## one Pb atom on substrate-free monolayer 1H-MoTe$_2$ with one vacant Mo site, at the minimum-energy position
r2SCAN+rVV10 results
normal distance to the central plane of the 2D layer: 0.00 angstrom
atoms-in-molecules (AIM) charge on Pb: 0.67 e
Hirshfeld spin population of Pb, N↑ − N↓: 0.00 μ_B
net spin magnetization: 2 μ_B
nearest-neighbor Pb–Te distance: 2.98 angstrom